Simulation summary

r²SCAN+D3(BJ) gives a nanosheet of monoclinic NbWS$_{2}$Se$_{2}$ (#8) (2-layer slab) (remark: doubtful) a work function of 5.58 eV. GGA-PBE predicts that trigonal InGaAsSb (#156) has a volume of 29.9 Å³/atom. r²SCAN predicts that monoclinic Mg$_{5}$Al$_{2}$ (#12) has a density of states within about 0.4 eV of the Fermi level of 0.354 states/eV per atom. MACE-MPA-0 (machine-learned potential) gives the (001) surface of Sb2O3 (Pccn) (8.1 Å film) a surface energy of 0.62 J/m2.